DFT results

At the r2SCAN-D4//ωB97X-D3(BJ) level, the reactant complex of the gas-phase oxidative addition Pt(acac)2 + HCl → PtH(acac)2Cl (singlet; acac: acetylacetonate) (remark: not checked against measurements) shows an enthalpy at 298 K relative to the separated reactants of -30.2 kJ/mol. At the r2SCAN+rVV10 with PBEsol's Born charges and ε∞ level, TiO2:Zr (rutile, 4 Zr_Ti in 8 f.u.) (one special quasirandom structure, stress-free, Cm, axes referred to ideal rutile with a ≤ b, single-domain state at 0 K, strain held fixed) (remark: this method missed its lab check; the cell is polar, so this may be a frozen ferroelectric's response; its symmetry isn't settled; undoped rutile TiO2 comes out much too soft) shows a permittivity between fields of ±1 MV/cm (along c) of 133, a polarization induced by 1 MV/cm (along c, in the stiffer sense) of 9.43 μC/cm², an energy density stored at 1 MV/cm (along c, in the stiffer sense) of 4.39 J/cm³, a polarization induced by 1 MV/cm (along c, in the softer sense) of 13.88 μC/cm² and an energy density stored at 1 MV/cm (along c, in the softer sense) of 7.07 J/cm³. At the LDA on r2SCAN+rVV10 geometries level, a shorted capacitor of wurtzite AlN (0001) between RuAl(110) electrodes (8 cation planes thick, CsCl-type RuAl strained to fit the film, abrupt single-domain model) (remark: not checked against measurements; the electrode is strained by up to 6.2%; an electrode reconstructed) shows an out-of-plane electric field in the film (negative if it opposes the polarization) of 1.6 MV/cm. According to r2SCAN+rVV10, Al0.67Sc0.33N in the flat-layer P6_3/mmc-type hexagonal structure (planarity imposed), cation sites 18.8% occupied by Si and 6.25% vacant for charge neutrality (unstressed, disorder represented by a single Al20Sc16Si9N48 quasirandom cell) (remark: not checked against measurements) has a lattice constant a of 3.385 Å and a lattice constant c of 4.318 Å. According to DFT-HSE06, iodine at the phosphorus position in zinc-blende InP has a distance from the I atom to its nearest neighbour, In (charge +2) of 2.95 Å and a displacement of the I atom from the lattice site (charge +2) of 0.03 Å. According to r2SCAN+rVV10//rev-vdW-DF2, the decomposition step of surface-bound cyclic C(CHCH)CHCHCHCH to cyclic C(CHC)CHCHCHCH plus adsorbed H on Ni(111) (remark: the same calculation in rev-vdW-DF2 missed its lab check) has an activation barrier from the adsorbed reactant of 0.62 eV. At the PBEsol + Landauer transport level, sulfur on the Sc sublattice at the Σ5 (310)[001] symmetric tilt grain boundary in L1₂-ordered Al3Sc (solute coverage 0.95 atoms/nm²) (remark: the same calculation in r2SCAN missed its lab check on pure metals' clean boundaries; may not be converged) shows a specific resistance added to the clean boundary's of 0.22 fΩ m², a specific resistance of 1.98 fΩ m², a mean electron reflection probability of 53.5 % and a Landauer conductance per area of 0.2702 ×10¹⁵ S/m². According to scalar-relativistic r2SCAN, the P–Fe pair (neutral atoms, isolated) (collision treated classically, repulsive wall only, lowest state found, as a function of relative translational energy) (remark: not checked against measurements) has a momentum-transfer cross section (at 100 eV) of 2.88 Å², a momentum-transfer cross section (at 300 eV) of 1.76 Å², a momentum-transfer cross section (at 1000 eV) of 0.874 Å² and a momentum-transfer cross section (at 3000 eV) of 0.402 Å². At the ωB97X-D3(BJ) level, gaseous FeCl2(CO)⁻ (quartet, anion of: carbonyldichloroiron) shows a Hirshfeld charge on the Fe atom of 0.14 e, a Hirshfeld charge on each Cl atom of -0.46 e, a Hirshfeld charge on the carbonyl ligand of -0.23 e, a Hirshfeld spin population on the Fe atom of 3.10, a Hirshfeld spin population on each Cl atom of 0.08 and a Hirshfeld spin population on the carbonyl ligand of -0.27. At the rev-vdW-DF2 level, CH3CH2CH3* dissociation to CH3CH2CH2* + H* over Si-terminated HfSi(210) (lattice constants b < c < a) (remark: this method missed its lab check) shows an activation barrier from the adsorbed reactant of 1.06 eV and an energy of the transition state relative to the gas-phase reactant of 0.57 eV. According to PBEsol (partly with r2SCAN force constants) + T-matrix and Boltzmann transport, antimony at the gallium position in ZnInGaO4 (R3m, no. 160) (ordered host, defect charge +2, carrier scattering of phonons omitted, direction-averaged) (remark: the same calculation in r2SCAN missed its lab check on dopants that give free carriers; the defect's scattering is probably a little low; the real, disordered material conducts heat much less well) has a threshold defect concentration (lowering the lattice thermal conductivity at 300 K by 10%) of 8.2e+19 cm⁻³. According to PBE0-D3(BJ), the gas-phase reaction ScCl2(OiPr) → ScCl2 + OiPr has a Sc-O distance to the leaving ligand in the reactant of 1.815 Å, a total Wiberg-Mayer bond order to the leaving ligand of 1.08, a relaxed force constant of the bond that breaks of 413 N/m, a Bader charge on the leaving ligand in the reactant of -0.60 e and an electronic dissociation energy to unrelaxed fragments of 496 kJ/mol. According to r2SCAN+rVV10, an N atom (in C2H6N; bonded to 2 C, and to Si of the surface) of reacted SiH(NMe2)3 (split into C4H13N2Si (on Si) and C2H6N (on Si)) on bare (100)-oriented silicon surface with asymmetric dimers in a primitive (2×2) pattern (adsorbate coverage of 0.85 per nm²) (remark: other products may be lower) has a bond length N-C of 1.45 Å, a bond length N-Si (to the surface) of 1.74 Å and a height above the adsorbate-free surface's top heavy atom of 1.3 Å. According to BEEF-vdW on rescaled rev-vdW-DF2 geometries, nitrogen in-diffusion at Rh(100) (N coverage 1.7 atoms/nm², from the most stable surface site to the most stable subsurface site up to 2.15 Å deep) has an overall barrier (without zero-point energy) of 1.49 eV. At the ωB97M-V//ωB97X-D3(BJ) level, gaseous GaCl3(NMe3) (name: trichloro(trimethylamine)gallium) shows a Ga 4s share of the extra electron's orbital in the relaxed anion of 43 %, a Cl 3p share of the extra electron's orbital in the relaxed anion of 38 %, a Ga 4p share of the extra electron's orbital in the relaxed anion of 12 % and a root-mean-square radius of the extra electron's orbital in the relaxed anion of 2.3 Å. At the r2SCAN+rVV10 level, one Kr atom in bond-switching model of amorphous SiO2 at normal density (closest guest–host pair Kr···O at 2.68 Å, in one cell's bottleneck, bounded by a ring of 7 Si plus 7 O and centred 2.3 Å from the nearest atom of the glass without the guest) (remark: this method missed its lab check on average over such films; the glass is a bond-switching model) shows a barrier to permeation (highest point of the easiest path through the glass, relative to the free gas) of 1.49 eV, a barrier to diffusion (highest point of the easiest path through the glass, relative to the lowest site) of 1.62 eV and a zero-point correction to the barrier to permeation of 0.02 eV. At the r2SCAN+rVV10 on rev-vdW-DF2 geometries level, an ordered monolayer of the carboxylic acid C13H26O2 (R-COOH → RCOO* + ½ H2, R = dodecyl) on bare Ag(111) (3.97 molecules per nm², 2 per cell) (remark: this kind of calculation missed its lab check; such changes were mostly too negative) shows a change in work function on coating of -0.35 eV. According to transition-state theory on r2SCAN+rVV10, the reaction C6H6N* + H2 → aniline + H* at a full inhibitor layer of aniline (bound by aniline + OH* → C6H6N* + H2O; 4.2 per nm²) on amorphous HfO2 with 6.7 OH/nm² (1.19 nm² surface unit cell, gas-phase pressure of 10 Pa) (remark: this method missed its lab check on layers' densities and losses; a lower path may exist; one patch of a glass that a learned potential made; the loss may only thin the layer) has a log10 of the net rate per site in s⁻¹, ignoring competing reactions (150 °C) of -11.2, a log10 of the net rate per site in s⁻¹, ignoring competing reactions (250 °C) of -7.9, a log10 of the net rate per site in s⁻¹, ignoring competing reactions (350 °C) of -6.1 and a log10 of the net rate per site in s⁻¹, ignoring competing reactions (450 °C) of -4.8. According to harmonic transition-state theory on rev-vdW-DF2, the elementary step CHCHCH* → C2H2* + CH* on TiN(100) with mixed N/Ti termination (remark: this method missed its lab check on barriers) has a log10 of the forward rate constant in s⁻¹ (200 °C) of -6.2, a log10 of the forward rate constant in s⁻¹ (300 °C) of -3.1, a log10 of the forward rate constant in s⁻¹ (400 °C) of -0.9 and a log10 of the backward rate constant in s⁻¹ (300 °C, per site at unit coverages) of 9.9. At the rev-vdW-DF2 level, CCHCH2O adsorbed on the Pt(111) surface shows a shortest bond from adsorbate C to surface Pt of 1.97 Å, a shortest bond from adsorbate O to surface Pt of 2.01 Å, a longest C-C bond length within the adsorbate of 1.52 Å, a longest C-H bond length within the adsorbate of 1.11 Å and a C-O bond length within the adsorbate of 1.40 Å. According to DFT-PBEsol, RP-structured Sr5Ti4O13 ((001) film at -0.5% biaxial strain, space group Ccce, the ideal Ruddlesden-Popper cell's axes a ≤ b) (remark: the same calculation in PBEsol on the r2SCAN+rVV10 structure missed its lab check) has an optical permittivity along a of 5.88, an optical permittivity along b of 5.88 and an optical permittivity along c of 5.66. According to RPBE + Boltzmann transport with electron-phonon scattering, TaH2 (Fm-3m, no. 225) (remark: the same calculation in r2SCAN missed its lab check) has a phonon-limited resistivity at 295 K of 20.9 μΩ cm and an electron mean free path at 295 K, as ρλ over the phonon-limited resistivity of 3.50 nm. According to DFT-r2SCAN, an O vacancy with 2 added H atoms near the amorphous Al2O3/bixbyite In2O3(001) interface (in the amorphous Al2O3, 0.1 Å away from interface 1) (remark: one site in one model; a nearby site is lower; a lower state of another sort isn't counted; a lower structure may be missing; the passivant doesn't stay bonded at the defect; binding against interstitial H probably comes from the glass's unlike sites, not an attraction; the defect moves or rebonds away from this site; includes a wider rearrangement of the stack; an unsure charge correction; not checked against measurements) has a binding energy (positive if bound) relative to 2 separate atoms of interstitial H 4.9 Å into the amorphous Al2O3 (Fermi level at mid-gap of bixbyite In2O3) of 1.02 eV. According to r2SCAN+rVV10, polar orthorhombic (Pca21) ZrO2 with Y on 12.5% of the cation sites and compensating vacancies on 3.12% of the O sites, with the dopants filling adjacent cation planes in turn, normal to the polar phase's a axis (stress-free, Zr28Y4O62 cell, uniform polarization reversal with oxygen crossing the cation planes, through Pbcm) (remark: the polar phase is strongly distorted; includes an atom's hop to another site) has a volume per cation site (at the transition state) of 33.94 Å³ and a calculated band gap (at the transition state) of 3.86 eV. According to DFT-HSE06, interstitial H near the interface of Al2O3 on As-terminated In0.5Ga0.5As(001) (1.6 Å into the In0.5Ga0.5As from interface 2, the lower As-terminated (001) face of In0.5Ga0.5As against Al2O3, bonded to 1 As at charge +1, bonded to 1 As at charge -1) (remark: one site in one model; a metastable level; not converged with the cell's size; this method missed its lab check; includes rebonding) has a vertical level above valence band of In0.5Ga0.5As (charge -1 to 0) of 0.15 eV, a relaxation energy after the vertical transition (charge -1 to 0) of 0.38 eV and a mass-weighted displacement ΔQ between the charge states (0/-1) of 6.2 amu^½ Å. According to RPBE + harmonic transition-state theory on rescaled rev-vdW-DF2 geometries and vibrations, inward diffusion of N at the Si-terminated MnP-type RhSi(011) surface (axes b < a < c, 1.3 N atoms/nm², from its most stable site up to 2.15 Å deep to that 2.15 to 4.3 Å deep) (remark: not checked against measurements; a whole plane shifted sideways, so it may depend on the slab's size) has a log10 of the rate constant in s⁻¹ (200 °C) of -2.1, a log10 of the rate constant in s⁻¹ (300 °C) of 0.6 and a log10 of the rate constant in s⁻¹ (400 °C) of 2.5. At the RPBE//rev-vdW-DF2 level, a SiH overlayer on the Si-terminated (011) face of IrSi (b < a < c axis setting) (supercell area of 1.57 nm²) (remark: not checked against measurements; at best metastable in rev-vdW-DF2; lies above a mixture of thinner and denser layers in rev-vdW-DF2) shows a mean formation energy per adsorbate (11.4 per nm², against SiH4(g) and H2(g)) of -0.16 eV. According to DD-RSH-CAM, aluminum at the molybdenum position in 2H-MoS2 (P6_3/mmc, no. 194) (remark: a lower state may be missing; this method missed its lab check) has a transition level above valence band (-1/-2) of 0.89 eV and a transition level below conduction band (-1/-2) of 0.57 eV. At the DD-PBE0 level, interstitial hydrogen in amorphous indium gallium zinc oxide (In:Ga:Zn = 2:1:1) (per-site values, averaged) (remark: a learned potential made the glass; not checked against measurements; in r2SCAN it would probably ionise first at some sites) shows a lowest single-hop barrier (charge -1, H moves among the metals) of 0.83 eV. At the DFT-r2SCAN level, Mo (Im-3m, no. 229) (under (001)[100] shear, all other stress components relaxed) shows a true shear stress (at 1.4% shear strain) of 1.41 GPa, a true shear stress (at 3.5% shear strain) of 3.66 GPa, a true shear stress (at 7% shear strain) of 7.42 GPa, a true shear stress (at 10.5% shear strain) of 11.0 GPa, a true shear stress (at 14% shear strain) of 14.7 GPa and a true shear stress (at 17.5% shear strain) of 17.8 GPa. According to DFT-r2SCAN, the N_O defect in a-In-Ga-Zn-O with a cation ratio of In:Ga:Zn = 1:3:2 (charge +1, as N bonded to an O, with O bonded to Zn at 2.04 Å, In at 2.34 Å, and N bonded to Ga at 1.86 Å, Ga at 1.95 Å, Zn at 2.03 Å) (remark: a learned potential made the glass) has a O-N bond length of 1.493 Å, a highest harmonic wavenumber of the defect's atoms, with the host held of 822 cm-1, a Bader charge of that O of -0.83 e and a Bader charge of that N of -0.93 e. At the G0W0 from r2SCAN + r2SCAN relaxation energies level, the hydrogen interstitial in cubic diamond (C) (remark: the host's gap may be too narrow; not converged with the cell's size; not checked against measurements) shows a transition level above valence band (+1/0) of 1.83 eV and a transition level above valence band (0/-1) of 4.29 eV.